Computed values

Compound	Symmetry	System	Functional	Remark	Result
Ag1 Cu6 Pt1	P4/mmm	-	DFT (LDA)	doubtful	density of states N(E) averaged over approximately E<sub>F</sub> ± 0.2 eV 0.281 states/eV per atom
Ba2 Bi1 Se6 Ti1	R-3	-	DFT (PBEsol)	doubtful: the average over energy may be far from the value at the Fermi level itself, and can even change the other way	density of states N(E) averaged over approximately E<sub>F</sub> ± 0.2 eV 0.570 states/eV per atom
Ag1 Ga2 Mn1 Te4	I-42m	-	hybrid DFT (HSE06)	-	density of states N(E) averaged over approximately E<sub>F</sub> ± 0.2 eV 0.256 states/eV per atom; spin polarisation of the electronic states near the Fermi level -11.32 %; largest single-site spin moment (m<sub>max</sub>) 4.595 Bohr magnetons
Ag1 Co1 Cu1 W1	F-43m	-	DFT (r2SCAN)	doubtful	density of states N(E) averaged over approximately E<sub>F</sub> ± 0.2 eV 0.599 states/eV per atom; largest single-site spin moment (m<sub>max</sub>) 1.712 Bohr magnetons
Sn2MnReO6	Fm-3m	on the lattice of Pb2MnReO6	DFT (PBEsol)	doubtful	density of states N(E) averaged over approximately E<sub>F</sub> ± 0.2 eV 0.400 states/eV per atom; spin polarisation of the electronic states near the Fermi level -14.78 %; largest single-site spin moment (m<sub>max</sub>) 3.292 Bohr magnetons
Cu1 V3	Pm-3m	keeping the V<sub>3</sub>Au lattice	LAK	-	density of states N(E) averaged over approximately E<sub>F</sub> ± 0.2 eV 1.675 states/eV per atom; Fermi velocity averaged over the Fermi surface 2.080 10⁵ m/s
Hg1 Pb4 Te5	I4/mmm	-	DFT (r2SCAN)	-	density of states N(E) averaged over approximately E<sub>F</sub> ± 0.2 eV 0.141 states/eV per atom
Au3 Zr1	Pmmn	-	DFT (r2SCAN)	-	density of states N(E) averaged over approximately E<sub>F</sub> ± 0.2 eV 0.486 states/eV per atom; VRH shear modulus G 48.90 GPa; Hill Young's modulus E<sub>H</sub> 133.0 GPa; Poisson's ratio (Hill) 0.360; polycrystalline longitudinal elastic wave velocity v<sub>l</sub> 3.798 km s⁻¹; shear sound speed (polycrystalline) 1.776 km s⁻¹
Fe1 O6 Pb2 Zn1	R3	-	SOGGA	-	density of states N(E) averaged over approximately E<sub>F</sub> ± 0.2 eV 0.247 states/eV per atom; spin polarisation of the electronic states near the Fermi level -38.17 %; largest single-site spin moment (m<sub>max</sub>) 3.701 Bohr magnetons
Pt2 W3	P6<sub>3</sub>/mmc	-	DFT (PBEsol)	-	density of states N(E) averaged over approximately E<sub>F</sub> ± 0.2 eV 1.184 states/eV per atom
Pd4 Ta1 W1	P4/mmm	-	SCAN	-	density of states N(E) averaged over approximately E<sub>F</sub> ± 0.2 eV 0.702 states/eV per atom
S4 Se2 Ta2 W1	P-6m2	biaxial ε<sub>∥</sub> = -4.5%, (0001) plane	r2SCAN-L	-	density of states N(E) averaged over approximately E<sub>F</sub> ± 0.2 eV 0.533 states/eV per atom
RuCo2Ni2	C2/m	-	DFT (r2SCAN)	-	density of states N(E) averaged over approximately E<sub>F</sub> ± 0.2 eV 1.034 states/eV per atom; spin polarisation of the electronic states near the Fermi level -49.15 %; largest single-site spin moment (m<sub>max</sub>) 1.945 Bohr magnetons
Co3 Hf2 Mn1	R-3m	biaxial ε<sub>∥</sub> = -1%, (0001) plane	DFT (LDA)	-	density of states N(E) averaged over approximately E<sub>F</sub> ± 0.2 eV 1.107 states/eV per atom; spin polarisation of the electronic states near the Fermi level 5.68 %; largest single-site spin moment (m<sub>max</sub>) 1.300 Bohr magnetons
Pt1 Si2 Ti1	Pmmm	-	AM05	-	density of states N(E) averaged over approximately E<sub>F</sub> ± 0.2 eV 0.539 states/eV per atom; Fermi velocity averaged over the Fermi surface 4.459 10⁵ m/s
La4PtCu2Pd	Pmm2	-	hybrid DFT (HSE06)	-	density of states N(E) averaged over approximately E<sub>F</sub> ± 0.2 eV 0.745 states/eV per atom